DFT results

Crystal  System  Method  Remark  Result
amorphous Al₂O₃ with 7.2 OH/nm²  reaction [C4H9O3P]H* + MoO2Cl2 → [C4H9O3P]MoOCl2(OH)* at a full inhibitor layer of butylphosphonic acid (bound by BuPO3H2 + OH* → PC4H10O3* + H2O; 5.4 per nm²), 1.11 nm² cell, gas at 10 Pa  transition-state theory on optB88-vdW//r2SCAN+rVV10  not checked against measurements; an unconfirmed saddle; one patch of a glass that a learned potential made; the reference layer relaxed to a lower form; the slab has a lower form; with estimated vibrations  Arrhenius activation energy of the reaction from the adsorbed state (400 °C) 1.28 eV; log10 of the rate constant of the reaction from the adsorbed state in s⁻¹ (400 °C) 2.8; log10 of the reverse rate constant in s⁻¹ (400 °C) 6.8; log10 of the forward rate per site in s⁻¹, ignoring the reverse reaction (400 °C) -6.4
amorphous SiO₂ with 4.1 OH/nm²  reaction O-H* + MoO2Cl2 → O-MoO2Cl* + HCl at a full inhibitor layer of 1,3-dimethylimidazol-2-ylidene (bound by IMe + H* → C5H9N2*; 0.7 per nm²), 1.45 nm² cell, gas at 10 Pa  transition-state theory on ωB97M-V//r2SCAN+rVV10  not checked against measurements; one patch of a glass that a learned potential made; the slab has a lower form; with estimated vibrations  Arrhenius activation energy of the reaction from the adsorbed state (400 °C) 1.34 eV; log10 of the rate constant of the reaction from the adsorbed state in s⁻¹ (400 °C) 3.2; log10 of the reverse rate constant in s⁻¹ (400 °C) 11.5; log10 of the reaction probability per collision (400 °C) -3.1
a-Si₃N₄ slab terminated by NH₂ (4.3 nm⁻²) and NH (4.3 nm⁻²)  reaction N-H* + MoO2Cl2 → N-MoO2Cl* + HCl at a full inhibitor layer of methanesulfonic acid (bound by MeSO3H + NH2* → CH3SO3* + NH3; 3.4 per nm²), 1.16 nm² cell, gas at 10 Pa  transition-state theory on HSE06-D3(BJ)//r2SCAN+rVV10  not checked against measurements; its edge-sharing tetrahedra may be unusually reactive; one patch of a glass that a learned potential made; the slab has a lower form; with estimated vibrations  Arrhenius activation energy of the reaction from the adsorbed state (400 °C) 1.74 eV; log10 of the rate constant of the reaction from the adsorbed state in s⁻¹ (400 °C) 0.2; log10 of the reverse rate constant in s⁻¹ (400 °C) 5.3; log10 of the reaction probability per collision (400 °C) -10.9
pristine Ru(0001)  reaction [C5H6O2]H* + Hf(NMe2)4 → [C5H6O2]Hf(NMe2)3* + HNMe2 (Hf(NMe2)4 = tetrakis(dimethylamido)hafnium) at a full inhibitor layer of acetylacetone (enol) (bound by Hacac → C5H7O2* + ½ H2; 2.5 per nm²), less one molecule per cell,, 1.57 nm² cell, gas at 10 Pa  transition-state theory on r2SCAN+rVV10  not checked against measurements; a higher saddle may lie on the way; an unconfirmed saddle; with estimated vibrations  Arrhenius activation energy of the reaction from the adsorbed state (250 °C) 0.09 eV; log10 of the prefactor of the reaction from the adsorbed state in s⁻¹ (250 °C) 8.6; log10 of the rate constant of the reaction from the adsorbed state in s⁻¹ (250 °C) 7.8; log10 of the reverse rate constant in s⁻¹ (250 °C) 4.1; log10 of the reaction probability per collision (250 °C) -2.3